Calculated properties

Q: What does LAK on r2SCAN geometries give for an O atom (bonded to 3 In and 1 Zn; 3.22 Å from the defect) at an O vacancy (charge 0; the missing O was bonded to 2 In and 2 Zn; nearest metals Zn at 1.7 Å, In at 1.8 Å, In at 2.1 Å, Zn at 2.9 Å and Zn at 3.5 Å) in amorphous In-Zn-O with In:Zn = 1:2 (remark: such values missed their lab check; a learned potential made the glass; it may ionize in a larger cell; the sign means little, as η is near 1)?
A: The ¹⁷O QCC (C_Q) is -1.68 MHz.